wurtzite GaN alloyed with Zn and Ti at 4.17% and 4.17% of the cation sites, respectively, fully relaxed, single Ga$_{44}$Zn$_{2}$Ti$_{2}$N$_{48}$ SQS; r2SCAN+rVV10; effective coordination number of Ga: 4.0; mean bond length of Ga: 1.944 Å; effective coordination number of Zn: 4.0; mean bond length of Zn: 2.020 Å; effective coordination number of Ti: 4.0; mean bond length of Ti: 1.926 Å
the gas-phase dissociative ionization e⁻ + ZrF3(NMe2) → ZrF3 + NMe2⁺ + 2 e⁻; B2GP-PLYP-D3(BJ)//ωB97X-D3(BJ) (remark: not checked against measurements; a ground state's spin is unsure; the ion is taken intact, though it has a lower isomer); thermochemical threshold energy at 0 K: 12.77 eV
gas-phase dissociative electron attachment e⁻ + GeMe3(NH2) → GeMe3 + NH2⁻; B2GP-PLYP-D3(BJ)//ωB97X-D3(BJ) (remark: not checked against measurements); thermochemical threshold energy at 0 K: 3.13 eV
InAs (F-43m) with C replacing 3.12% of the As atoms (5.6×10²⁰ cm⁻³), ordered neutral dopants, r2SCAN+rVV10 lattice parameters of the pristine host, spin-orbit coupling neglected; LAK on r2SCAN geometries (remark: the same calculation in HSE06 missed its lab check); theoretical change in the band gap on doping (between the host-like band edges): -0.107 eV
amorphous GaF$_{3}$ (a-GaF$_{3}$), reaction Ga* + 3 F* + 2 SiCl4(g) → Ga vacancy + GaFCl2(g) + 2 SiFCl3(g) at a top Ga atom (originally bonded to 5 F), surface unit cell of 1.39 nm²; rev-vdW-DF2//r2SCAN+rVV10 (remark: r2SCAN+rVV10 missed its lab check on which materials etch; one site of one small amorphous model); overall reaction energy per atom removed: 0.73 eV
amorphous SiO$_{2}$ with 4.1 OH groups/nm², C atom (in a molecule with no bond to the surface; bonded to 3 H and Ga; C-Ga 1.96 Å) of intact adsorbed GaMe3, surface coverage 0.69 nm⁻²; PBEsol ΔSCF on r2SCAN+rVV10 geometries (remark: its lab check passed, but had no case like this; one small patch, and a learned potential made the glass; the surface is metastable, as it has a lower form); core-level C 1s binding energy (from the vacuum level of the adsorbate-free surface, calibrated to one measured line): 288.83 eV
the aqueous conversion of [Hg(NO3)(H2O)5]⁺ (octahedral, singlet, ligand bound by 1 O) to [Hg(NO3)(H2O)3]⁺ (trigonal bipyramidal, singlet, ligand bound by 2 O), balanced by liquid water; ligand, in any protonation state: nitrate; ωB97M-V/SMD//B3LYP-D4 with no outer waters (remark: not checked against measurements); standard Gibbs energy change at 25 °C: -0.3 kJ/mol
single Cu adatom on the Ru_0.75Si_0.25 top layer of Ru(0001); transition-state theory on r2SCAN+rVV10 with PBEsol's prefactor (remark: not checked against measurements; the slab's magnetism may be an artefact; the added element's arrangement is assumed; only a scale, as the barrier is under 3 kT); rate per path of hopping in the easiest direction (400 °C): 1.1e+11 s⁻¹
nickel monosilicide (Pnma), free-standing 0.84 nm thick (001) film, atomic layers: 12, termination: Si on Ni (both surfaces), as-cut outer layer spacing: 0.59 Å, adsorbate: O (ordered, top surface), coverage: 5.9 atoms/nm²; PBEsol on rescaled r2SCAN geometries (remark: not checked against measurements); adsorption energy per O atom (against ½ O2, negative if bound, without zero-point energy): -2.99 eV
B4 AlN with 4.17% P occupancy of the anion site, relaxed lattice, Al$_{48}$P$_{2}$N$_{46}$ simulation cell, single ferroelectric domain; HSE06 (remark: not checked against measurements); piezoelectric constant e33: 1.53 C/m²; piezoelectric constant e31: -0.54 C/m²; piezoelectric constant e15: -0.30 C/m²; piezoelectric constant e31,f of a clamped film: -0.97 C/m²
In-Zn-O in the amorphous phase (In:Zn at. ratio 1:2), Zn atom (neighbours O at 1.94, 1.98, 2.00 and 2.05 Å; H at 1.77 Å; nearest metal Zn at 2.71 Å; 1.77 Å from the defect) at interstitial H (charge 0; as H on metal; nearest metals Zn at 1.8 Å, Zn at 1.8 Å, Zn at 1.9 Å, Zn at 2.8 Å and In at 3.2 Å); r²SCAN (remark: a learned potential made the glass; the isotropic part lacks core polarization; this form is never the stable one in HSE06); isotropic ⁶⁷Zn hyperfine coupling: -28.7 MHz; principal ⁶⁷Zn hyperfine value (smallest in size): -13.9 MHz; principal ⁶⁷Zn hyperfine value (middle in size): -30.6 MHz; principal ⁶⁷Zn hyperfine value (largest in size): -41.7 MHz
(Y, Al) co-substituted perovskite CaTiO$_{3}$ (1 Y on Ca sites and 1 Al on Ti sites per 8 formula units), space group P1, single quasi-random configuration, relaxed stress-free cell, referred to pseudocubic axes a ≤ b ≤ c; GGA-PBEsol (remark: the same calculation in r2SCAN+rVV10 missed its lab check; the cell is polar, so this may be a frozen ferroelectric's response); soft-mode frequency along a: 75 cm-1; soft-mode frequency along b: 110 cm-1; soft-mode frequency along c: 120 cm-1; soft-mode share of the ionic permittivity along a: 0.61; soft-mode share of the ionic permittivity along b: 0.54; soft-mode share of the ionic permittivity along c: 0.37
neutral Co atom interacting with a neutral Br atom in vacuum, lowest state found, impact parameter b = 0, vs. E$_{cm}$; scalar-relativistic Hartree-Fock (remark: not checked against measurements); distance of closest approach (at 1000 eV): 0.571 Å; distance of closest approach (at 3000 eV): 0.3962 Å
Ru(acac)3 adsorbed on Mo(110), with half a layer of O in threefold hollows (2×1), coverage 0.55 per nm², intact; r2SCAN+rVV10 (remark: partly dissociated, with a bond stretched by over 18%); net Bader charge on the adsorbate: -0.06 e; work function change on adsorption: -1.42 eV; magnitude of the adsorbate's Hirshfeld spin moment: 0.86 μB
fluorine substituting for oxygen in amorphous indium gallium zinc oxide (In:Ga:Zn = 2:1:2), oxygen position formerly bound to gallium (1.90 Å) and indium (2.04, 2.11 Å), electron chemical potential at the CBM, atomic references ½F$_{2}$ and ½O$_{2}$; HISS (remark: a learned potential made the glass; not checked against measurements; one site in one model); formation energy (charge +1): -0.90 eV; formation energy (charge -1): 0.03 eV
reaction SnH$_{2}$(NH$_{2}$)⁺(g) → SnH(NH$_{2}$)(g) + H⁺(g); ωB97M-V//ωB97X-D3(BJ) (remark: not checked against measurements); dissociation energy at 0 K: 8.03 eV
ZrO$_{2}$:(La,Ta) in the polar Pca2₁ phase, on 6.25% and 6.25% of cation sites respectively, fully relaxed, single Zr$_{28}$La$_{2}$Ta$_{2}$O$_{64}$ SQS; r²SCAN (remark: not checked against measurements); lattice constant a: 5.309 Å; lattice constant b: 5.108 Å; lattice constant c: 5.130 Å
tantalum hemicarbide (P$\bar{3}$m1), W substituting for Ta ($\mathrm{W_{Ta}}$); optB86b-vdW on r2SCAN geometries (remark: not checked against measurements); solution energy (against bulk W and bulk Ta): 0.79 eV
the gas-phase reaction BF3(PMe3) → BF3 + PMe3; a collision-limit estimate on ωB97M-V//PBE0-D3(BJ) (remark: not checked against measurements); log10 of an upper bound on the high-pressure rate constant in s⁻¹ (200 °C): 11.0; log10 of an upper bound on the high-pressure rate constant in s⁻¹ (300 °C): 12.2; log10 of an upper bound on the high-pressure rate constant in s⁻¹ (400 °C): 13.0
Cl substituting for Al at the Σ3 (112)[1-10] symmetric tilt grain boundary in CsCl-type NiAl, 2.49 solute atoms per nm²; r²SCAN; shortest Cl-Ni distance: 2.31 Å; shortest Cl-Al distance: 2.48 Å; Bader charge of the Cl solute: -0.83 e; expansion normal to the boundary, relative to the clean one: 0.09 Å
freestanding ZrO$_{2}$ membrane with (010) faces and 6 cation layers, derived from the polar oIII polymorph (Pca2_1), bulk P along [001], HCl surface density of 1 per 27 Å² on each of the two faces; r2SCAN+rVV10 (remark: not checked against measurements); mean bond length of Cl bound to 2 cations (at the surface): 2.75 Å; mean Bader charge of Cl bound to 2 cations (at the surface): -0.69 e; mean bond length of O bound to 2 cations (at the surface): 1.94 Å; mean Bader charge of O bound to 2 cations (at the surface): -1.17 e; mean bond length of O bound to 4 cations (at the surface): 2.21 Å; mean Bader charge of O bound to 4 cations (at the surface): -1.37 e
CF$_{3}$CHO adsorbed on the Rh(111) surface; detailed balance with unit sticking on rev-vdW-DF2 (remark: this method missed its lab check on binding energies); log10 of the desorption rate constant in s⁻¹ (200 °C): 5.6; log10 of the desorption rate constant in s⁻¹ (300 °C): 7.7; log10 of the desorption rate constant in s⁻¹ (400 °C): 9.2
2H-tungsten disulfide, C-H pair ($\mathrm{C_{S}}$–$\mathrm{H_{i}}$), 2H polytype, at the measured lattice, charge -1, C3v symmetry, local vibrational mode: the 3rd highest of 4; GGA-PBEsol; harmonic wavenumber: 638 cm-1
Au single atom on freestanding 1H-MoS$_{2}$ (monolayer) with a 21.8° tilt grain boundary of 5-7 dislocation cores and Mo-Mo bonds; r2SCAN+rVV10 (remark: not checked against measurements); barrier to pass through the sheet from where it lands: 2.06 eV